tetragonal ZnFeLa2C (space group P4/mmm, No. 123); PBEsol; stiffness matrix element C33 295.1 GPa; stiffness matrix element C44 28.02 GPa; Poisson's ratio (Voigt–Reuss–Hill average) 0.298
Cs3KV4N8 (space group P-4m2); MACE-MPA-0 (machine-learned potential); formation energy per atom -0.76 eV/atom
In2Ga2AsSb3 (space group P3m1), (11-20) surface, 4.4 Å film; PBEsol; calculated bandgap 1.39 eV
cubic Ni2Y2O7 (space group Fd-3m, No. 227), V_Y^×, relative to the pure elements, supercell of 44 atoms; r2SCAN; formation energy E_f 13.99 eV
rhombohedral SnPd2Sc2 (space group R-3m, No. 166), Sc_Pd^×, relative to the pure elements, supercell of 35 atoms; r²SCAN+D3(BJ)-ATM; formation energy E_f 1.77 eV
monoclinic CoZrHfAs (space group P21/m, No. 11); r2SCAN; lattice constant a 5.303 Å; cell parameter along the b axis 3.669 Å; c lattice constant 7.546 Å; theoretical density 9.682 g cm⁻³; mean nearest-neighbour (NN) spacing 2.527 Å; cell angle beta (conventional cell) 109.5 deg
Ba2CdP2 (space group Cmc21), (100) surface, 8.9 Å film; PET-OMAD-S (machine-learned potential); surface formation energy 0.76 J/m2
rhombohedral Co7Nb5Ta (space group R3m, No. 160); PET-OMat-S (machine-learned potential); formation energy per atom -0.19 eV/atom
LaWB4 (space group Cmmm); PET-OMat-S (machine-learned potential); formation energy per atom -0.45 eV/atom
tetragonal In2Zr9Sc (space group P4/mmm, No. 123), V_Zr^× (site 3 of 4), cell size N_atoms = 24; r2SCAN; average outward breathing displacement of the defect's nearest neighbours -0.023 Å; largest displacement magnitude among host-lattice atoms 0.099 Å
Bi2Ge3O9 (space group P63/m), Fe substituting for Ge, 1 in 6; r²SCAN+rVV10; total spin moment per cell 4 Bohr magnetons; largest single-site spin moment (m_max) 3.052 Bohr magnetons
monoclinic Pt3Ge (space group C2/m, No. 12); MS-PBEl; calculated bandgap 0.00 eV